Computed values

Q: What does r2SCAN on HSE06 geometries give for the V_{Ga}–N_{As} center in GaAs (gallium(III) arsenide) (charge -1, spin 1, about Cs symmetry, nucleus: As with 4 Ga at 2.45 to 2.47 Å, 4.06 Å from the atom with the most spin, mean of 2 alike)?
A: The ⁷⁵As nuclear quadrupole coupling constant is 9.09 MHz and the atomic spin population (Voronoi partitioning) is 0.041 electrons.